DFT results

| formula | method | remark | 200 °C forward rate constant, log10(k/s⁻¹) | 300 °C forward rate constant, log10(k/s⁻¹) | 400 °C forward rate constant, log10(k/s⁻¹) | log10 of the reverse rate constant in s⁻¹ at 300 °C, per site at unit coverages |
|---|---|---|---|---|---|---|
| *CH$_3$N → *CH$_2$N + *H over Mo(110) | harmonic transition-state theory on rev-vdW-DF2 | this method missed its lab check on barriers | 8.4 | 9.0 | 9.5 | 7.3 |